DFT results

SrZnSn2O6 [R3] / PBE / electron band mass 0.21 m_e
BaSrTi2O6 [P4mm] / revPBE / electron band mass 0.60 m_e
GeSi2O6 [C2] / r2SCAN / electron band mass 0.52 m_e
Ba2HfZrO6 [P4/mmm], -2.4% biaxial strain in the (110) plane, other dimensions held / PBE / electron band mass 0.49 m_e